crystal, space group, case, functional, theoretical bandgap [eV], lab value
Al2PAs, P3m1, +2.4% biaxial strain in the (0001) plane, HSE06@PBE, 2.2, -
h-ScN, -, -, LDA (VWN), 0.3, ScN (Fm-3m): band gap = 0.9 eV